First-principles data

## CaO₄Rb₂Sn (I4̄, #82)
r²SCAN results
computed least direct gap: 3.30 eV
computed band gap with spin-orbit coupling: 3.30 eV

## C₆H₃ClF₅N (P1̄, #2)
HSE06 results
computed least direct gap: 5.06 eV
computed band gap with spin-orbit coupling: 4.93 eV

## SrSn3I8 (R-3m)
HSE06 results
computed least direct gap: 2.74 eV
computed band gap with spin-orbit coupling: 2.52 eV
computed least direct gap with spin-orbit coupling: 2.58 eV

## AgF₆Pt (C2/c, #15)
r²SCAN results
computed least direct gap: 0.22 eV
computed band gap with spin-orbit coupling: 0.20 eV

## alpha-Cl₂Zn
HSE06 results
computed least direct gap: 5.59 eV
computed band gap with spin-orbit coupling: 5.57 eV

## AcMgO₆Tc (P312, #149)
HSE06 results
computed least direct gap: 2.39 eV
computed band gap with spin-orbit coupling: 2.23 eV
computed least direct gap with spin-orbit coupling: 2.31 eV

## CaBi2MnO6 (R3)
r2SCAN+U results
computed least direct gap: 2.09 eV
computed band gap with spin-orbit coupling: 1.87 eV

## HgI₆Ta (C2/m, #12)
HSE06 results
computed least direct gap: 1.25 eV

## BaCa₂O₈V₂ (R3̄, #148)
r²SCAN results
computed least direct gap: 4.19 eV

## CdSe (I4/m, #87)
HSE06 results
computed least direct gap: 1.69 eV
computed band gap with spin-orbit coupling: 1.64 eV
experiment: CdSe (P63mc): band gap = 1.7 eV (bulk); CdSe (phase not stated): band gap = 1.74 eV (direct, approximate)

## C₂H₃N₅O₂ (P2₁/c, #14)
HSE06 results
computed least direct gap: 4.85 eV
computed band gap with spin-orbit coupling: 4.82 eV

## F₅NiZn (C2/c, #15)
HSE06 results
computed least direct gap: 3.26 eV

## F₆FeNaRb₂ (Fm3̄m, #225)
HSE06 results
computed least direct gap: 5.30 eV

## CsH₃O₆Se₂ (P1, #1)
HSE06 results
computed least direct gap: 5.72 eV
computed band gap with spin-orbit coupling: 5.71 eV
experiment: CsH3O6Se2 (P-1): optical gap = 4.77 eV (single crystal, 293 K, optical absorption edge)

## C12H21NO3S (P21)
HSE06 results
computed least direct gap: 6.17 eV
computed band gap with spin-orbit coupling: 6.17 eV

## AcF₇Sn (P2₁, #4)
HSE06 results
computed least direct gap: 7.57 eV
computed band gap with spin-orbit coupling: 7.46 eV
computed least direct gap with spin-orbit coupling: 7.53 eV

## Hg₂O₇Os₂ (Fd3̄m, #227)
HSE06 results
computed least direct gap: 0.90 eV

## C₇H₁₁NO₅ (P1̄, #2)
HSE06 results
computed least direct gap: 3.82 eV
computed band gap with spin-orbit coupling: 3.78 eV

## alpha-NaO₅PV
r2SCAN+U results
computed least direct gap: 1.45 eV

## AlBr₄Cl₆HN₃P₃ (P1̄, #2)
r2SCAN+rVV10 results
computed least direct gap: 3.77 eV

## Bi₂CaO₆Pt (R3, #146)
HSE06 results
computed least direct gap: 2.82 eV
computed band gap with spin-orbit coupling: 2.49 eV
computed least direct gap with spin-orbit coupling: 2.55 eV

## Cl₆CuNp (C2/m, #12)
HSE06 results
computed least direct gap: 2.53 eV

## C₁₁H₁₁BrO₂S (Cc, #9)
HSE06 results
computed least direct gap: 4.46 eV
computed band gap with spin-orbit coupling: 4.46 eV

## La₂LiRbS₄ (Cmcm, #63)
HSE06 results
computed least direct gap: 2.87 eV
computed band gap with spin-orbit coupling: 2.83 eV

## Br₂NpTe₂ (C2/m, #12)
HSE06 results
computed least direct gap: 0.94 eV

## orthorhombic BaO₃Pu
HSE06 results
computed least direct gap: 2.56 eV

## Ni(CH₃O₂N₂)₂·2H₂O (C2/c, #15)
HSE06 results
computed least direct gap: 5.87 eV

## Np₃O₈Pu (Pm3̄m, #221)
HSE06 results
computed least direct gap: 2.19 eV

## K₂MnO₈Sn₃ (R3m, #160)
HSE06 results
computed least direct gap: 2.19 eV
computed band gap with spin-orbit coupling: 2.19 eV

## MgMnO₈Pa₂ (C2, #5)
HSE06 results
computed least direct gap: 3.13 eV
computed band gap with spin-orbit coupling: 3.02 eV

## NaFeS2 (C2/m)
HSE06 results
computed least direct gap: 2.65 eV

## TlPbPSe4 (Pna21)
HSE06 results
computed least direct gap: 1.82 eV
computed band gap with spin-orbit coupling: 1.68 eV
computed least direct gap with spin-orbit coupling: 1.68 eV